Simulation summary

[DD-PBE0 on HSE06 geometries] polar orthorhombic HfO2 in No. 29, substitutional Lu impurity at the Hf site (Lu(Hf)), charge +1, spin 1, about C1 symmetry (remark: a lower, rearranged state exists; the electron may be partly the host's own): net spin on all the Hf atoms = -0.07 electrons, net spin on all the Lu atoms = 0.01 electrons, net spin on all the O atoms = 2.07 electrons